trigonal ordered W0.5Mo0.5Se2 (P-3m1) was studied in rev-vdW-DF2, where its hole mass (harmonic mean over directions) equals 1.016 m_e.

orthorhombic germanium monosulfide (Cmcm) was studied in rev-vdW-DF2, where its mean electron mass equals 0.27 m_e.

monoclinic ordered SnS1.25Se0.75 (Cm) (ordered Cm structure with 54% unlike-atom pairs) was studied in PBE+D3(BJ), where its energy relative to the Cm order with 33% unlike pairs equals -3.890 meV/atom.

Within DFT (r2SCAN), cubic tantalum phosphide (Fm-3m) is found to have a volume of 16.1 Å³/atom.